We ran PBEsol on the band of the antisymmetric Hf-Cl stretch of Cl bonded to Hf (one mode per cell) at the reacting site before the step O-HfCl3* + H2S → O-HfCl2(SH)* + HCl (earlier: HfCl4 binds at O-H and loses Cl as HCl) on (101) surface of α-cristobalite SiO2 with 4.9 Q³ silanols/nm² (1.6 nm² cell) (remark: not checked against measurements; less sure, as it couples to atoms that were held; rough, from few k-points) and found that its absolute IR intensity A per cell (E ∥ surface, both directions summed) is 140 km/mol.
When the band of the rock of CH3 bonded to Si (mixed with the antisymmetric Si-C stretch of CH3 bonded to Si; the 2nd highest in wavenumber of 3 such; 2 modes per cell) at the reacting site after the step Si-H* + SiMe3(NMe2) → Si-SiMe3* + HNMe2 on H–Si(111) (one Si–H bond per surface Si) (1.2 nm² cell) is calculated with PBEsol (remark: not checked against measurements; the product may have lower forms; rough, from few k-points), the absolute IR intensity A per cell (E ∥ surface, both directions summed) is 9.1 km/mol.